With r2SCAN, we obtain for orthorhombic MgZnSiO₄ (Imma) a density of 4.42 g/cm³, an E_hull (compound itself excluded from the hull) of 53 meV atom⁻¹ and a cohesion energy of 5.36 eV atom⁻¹. With r2SCAN, we obtain for CaAu2Zr3O8 (P-3m1) a density of 7.27 g/cm³ and a cohesion energy of 6.32 eV atom⁻¹. With r2SCAN, we obtain for monoclinic Tm₃Al₅O₁₂ (Pm) a density of 7.16 g/cm³ and an E_hull (compound itself excluded from the hull) of 97 meV atom⁻¹. Experimentally, Tm3Al5O12 (garnet, Ia-3d) has a density of 6.48 g/cm³. Calculations on FeB7As8O32 (I-4) with r²SCAN+U yield a density of 3.61 g/cm³ and an E_hull (compound itself excluded from the hull) of 23 meV atom⁻¹. With r2SCAN, we obtain for cubic perovskite SrCrO3 (Pm-3m) a density of 5.63 g/cm³, an E_hull (compound itself excluded from the hull) of 23 meV atom⁻¹, a cohesion energy of 5.44 eV atom⁻¹ and an electronic DOS g(EF) of 0.45 per eV per atom. With r2SCAN, we obtain for orthorhombic La₃Ni (Cmcm) a density of 6.50 g/cm³ and a cohesion energy of 4.25 eV atom⁻¹. With r²SCAN+rVV10, we obtain for iodargyrite (AgI) a density of 5.63 g/cm³, an E_hull (compound itself excluded from the hull) of 22 meV atom⁻¹ and a cohesion energy of 2.56 eV atom⁻¹. When AgI (P63mc) is measured, the density is 5.67 g/cm³ (β, wurtzite). When AgI (phase not stated) is measured, the cohesive energy is 108.3 kcal/mol (experimental atomization energy per formula unit). With r²SCAN+D4, we obtain for orthorhombic HfTe₅ (Cmcm) a density of 6.62 g/cm³, an E_hull (compound itself excluded from the hull) of -13 meV atom⁻¹ and an electronic DOS g(EF) of 0.03 per eV per atom. Experiment gives it a density of 6.806 g/cm³ (298 K, pycnometry).